Calculated properties

| Compound | Symmetry | System | measured | Theory | Result |
|---|---|---|---|---|---|
| RbKCrBr4 | P21 | - | - | r2SCAN+rVV10 | density 3.60 g/cm³; cohesive energy 3.18 eV/atom |
| YVI6 | R3 | - | - | r2SCAN+rVV10 | density 4.87 g/cm³; energy above competing phases 22 meV/atom; cohesive energy 3.39 eV/atom |
| CdIn2Te2Se2 | C2 | - | - | DFT-r2SCAN | density 5.43 g/cm³; energy above competing phases 10 meV/atom |
| UAu2Al2 | P4/nmm | - | - | DFT-r2SCAN | density 11.43 g/cm³; energy above competing phases -56 meV/atom; cohesive energy 4.43 eV/atom; states at Fermi level 0.62 per eV per atom |
| MgNiTi2O6 | R-3 | - | - | r2SCAN+U | density 4.48 g/cm³; energy above competing phases 0 meV/atom |
| ZnSO4 | P3121 | - | ZnSO4 (Pnma): cohesive energy 2389 kJ/mol (standard enthalpy of atomisation at 298 K); ZnSO4 (orthorhombic, Pnma): density 3.8 g/cm³ (298 K) | DFT-PBE | density 3.17 g/cm³; energy above competing phases 10 meV/atom; cohesive energy 4.18 eV/atom |
| HgCdTe2 | P-4m2 | - | - | DFT-PBE | density 6.46 g/cm³; energy above competing phases 4 meV/atom; cohesive energy 1.75 eV/atom; states at Fermi level 0.003 per eV per atom |
| B3 BeTe | - | - | density 5.09 g/cm³, cohesive energy 3.43 eV per atom (heats of formation) | r2SCAN+rVV10 | density 5.06 g/cm³; cohesive energy 3.66 eV/atom |
| chalcopyrite InGaP2 | - | - | - | DFT-r2SCAN | density 4.48 g/cm³; energy above competing phases 12 meV/atom; cohesive energy 3.44 eV/atom |
| SiP2 | P-42m | - | - | DFT-r2SCAN | density 2.72 g/cm³; energy above competing phases 132 meV/atom; cohesive energy 3.84 eV/atom; states at Fermi level 0.22 per eV per atom |
| CaSnO3 | Pnma | - | density 5.572 g/cm³ (perovskite type, X-ray cell volume) | DFT-r2SCAN | density 5.55 g/cm³; cohesive energy 5.19 eV/atom |
| Ba8PbGe3 | Pm | - | - | r2SCAN+rVV10 | density 5.33 g/cm³; energy above competing phases 6 meV/atom; cohesive energy 3.43 eV/atom |
| SrNiGe | Pnma | - | - | DFT-r2SCAN | density 5.38 g/cm³; energy above competing phases -32 meV/atom; cohesive energy 3.99 eV/atom; states at Fermi level 0.54 per eV per atom |
| Cs2CrI4 | Cmce | - | - | r2SCAN+rVV10 | density 4.46 g/cm³; energy above competing phases 6 meV/atom; cohesive energy 2.88 eV/atom |
| LiTl4Cl5 | P4/m | - | - | DFT-r2SCAN | density 6.05 g/cm³; energy above competing phases 32 meV/atom; cohesive energy 2.96 eV/atom |
| MnPt(CN)3 | C2/m | - | - | DFT-r2SCAN | density 4.46 g/cm³; cohesive energy 5.70 eV/atom; states at Fermi level 0.037 per eV per atom |
| Cu2CdSe6 | P21/c | - | - | DFT-r2SCAN | density 6.24 g/cm³; energy above competing phases 32 meV/atom; cohesive energy 2.90 eV/atom; states at Fermi level 0.42 per eV per atom |
| CsHgF3 | P4/mmm | - | - | DFT-r2SCAN | density 6.68 g/cm³; energy above competing phases 46 meV/atom; cohesive energy 2.91 eV/atom |
| PdSbSe | P213 | - | density 8.09 g/cm³ (milotaite, calculated from X-ray cell) | DFT-r2SCAN | density 7.82 g/cm³; energy above competing phases -71 meV/atom; cohesive energy 3.50 eV/atom; states at Fermi level 0.42 per eV per atom |
| CeNiSn | Pnma | - | - | DFT-PBE | density 8.18 g/cm³; energy above competing phases 38 meV/atom; cohesive energy 4.69 eV/atom; states at Fermi level 1.07 per eV per atom |
| hexagonal Ag2O | P-3m1 | no spin | Ag2O (Pn-3m): density 7.1 g/cm³ (293 to 298 K), cohesive energy 849.32 kJ/mol (enthalpy of atomisation at 298.15 K) | DFT-r2SCAN | density 9.02 g/cm³; cohesive energy 2.91 eV/atom; states at Fermi level 0.62 per eV per atom |
| Nb3CuGa2 | Cmcm | NM calculation | - | DFT-r2SCAN | density 8.35 g/cm³; cohesive energy 4.98 eV/atom; states at Fermi level 0.529 per eV per atom |
| Sr7Se2Cl10 | C2/m | - | - | DFT-PBE | density 3.01 g/cm³; energy above competing phases 28 meV/atom; cohesive energy 4.04 eV/atom |
| double perovskite Cs2NaInBr6 | - | - | - | DFT-r2SCAN | density 4.20 g/cm³; energy above competing phases 1 meV/atom; cohesive energy 2.92 eV/atom |
| Cs5K4As3 | P-3m1 | - | - | r2SCAN+rVV10 | density 3.93 g/cm³; energy above competing phases 13 meV/atom; cohesive energy 1.86 eV/atom |
| LaCoSb2 | P4/nmm | - | - | DFT-r2SCAN | density 7.42 g/cm³ |
| HoPt2Si2 | I4/mmm | - | - | DFT-r2SCAN | density 11.97 g/cm³; energy above competing phases 68 meV/atom; states at Fermi level 0.53 per eV per atom |
| LaCoO3 | Pnma | - | LaCoO3 (R-3c): density 7280 kg/m³ (298 K, from lattice constants) | r2SCAN+U | density 7.09 g/cm³ |
| Te8IBr | P1 | - | - | rev-vdW-DF2 | density 5.94 g/cm³; energy above competing phases 30 meV/atom |
| LiMg5Co2O8 | Immm | - | - | r2SCAN+U | density 4.24 g/cm³ |
| LiCuSc2Se4 | R3m | - | - | DFT-r2SCAN | density 4.75 g/cm³; energy above competing phases 13 meV/atom; cohesive energy 4.50 eV/atom |
| Mn5CuAu3 | Amm2 | - | - | DFT-r2SCAN | density 11.21 g/cm³; energy above competing phases 35 meV/atom; cohesive energy 3.64 eV/atom; states at Fermi level 0.25 per eV per atom |